bismuth protactinium oxide BiPaO₄ in R-3m by DFT-HSE06 -> calculated Eg (direct) 4.44 eV, ρ_calc 10.25 g/cm^3, ΔE vs. competing phases -37 meV/atom